- CuNa₃O₂ (space group Ibam, orthorhombic), neutral V_Na (4-fold site), 24 atoms/cell: GGA-PBEsol total magnetic moment per cell 1 μ_B, highest spin magnetic moment among all atomic sites 0.265 μ_B